When gaseous MoCl(OH)4 is calculated with ωB97M-V//PBE0-D3(BJ), the ground-state spin multiplicity is 2.

We ran ωB97M-V//PBE0-D3(BJ) on gaseous MoHI3 and found that its ground-state spin multiplicity is 3.

We ran ωB97M-V//ωB97X-D3(BJ) on gaseous TeI3⁺ (cation of: tellurium triiodide) and found that its ground-state spin multiplicity is 1.

We ran ωB97M-V//PBE0-D3(BJ) on gaseous [Mo(OEt)5]2 (remark: a ground state's spin is unsure) and found that its ground-state spin multiplicity is 3.